DFT results

compound, system, functional, result
aqueous-phase [Cd(H2O2)(OH)2(H2O)2], "distorted square pyramidal, singlet, ligand bound by 1 OH, protonated at O and coordinated O; ligand, in any protonation state: peroxide", ωB97M-V/SMD//B3LYP-D4 with no outer waters, intrinsic atomic orbital charge on Cd 1.54 e; intrinsic atomic orbital charge on the H2O2 ligand -0.13 e; mean intrinsic atomic orbital charge per hydroxide ligand -0.75 e; mean intrinsic atomic orbital charge per water ligand 0.04 e; intrinsic atomic orbital charge on the most positive H 0.428 e
[Cd(C6H4N3)(H2O)5]⁺ in aqueous solution, "octahedral, singlet, ligand bound by 1 ring N; ligand, in any protonation state: benzotriazole", ωB97M-V/SMD//B3LYP-D4 with no outer waters, intrinsic atomic orbital charge on Cd 1.57 e; intrinsic atomic orbital charge on the benzotriazole ligand -0.79 e; mean intrinsic atomic orbital charge per water ligand 0.04 e; intrinsic atomic orbital charge on the most positive H 0.431 e
[Cd(NO3)(H2O)5]⁺ in aqueous solution, "distorted pentagonal bipyramidal, singlet, ligand bound by 2 O; ligand, in any protonation state: nitrate", ωB97M-V/SMD//B3LYP-D4 with no outer waters, intrinsic atomic orbital charge on Cd 1.60 e; intrinsic atomic orbital charge on the NO3 ligand -0.90 e; mean intrinsic atomic orbital charge per water ligand 0.06 e; intrinsic atomic orbital charge on the most positive H 0.433 e
aqueous-phase [Cd(HO2)2(H2O)4], "octahedral, singlet, ligand bound by 2 O, protonated at O ×2; ligand, in any protonation state: peroxide", ωB97M-V/SMD//B3LYP-D4 with no outer waters, intrinsic atomic orbital charge on Cd 1.55 e; mean intrinsic atomic orbital charge per HO2 ligand -0.79 e; mean intrinsic atomic orbital charge per water ligand 0.01 e; intrinsic atomic orbital charge on the most positive H 0.427 e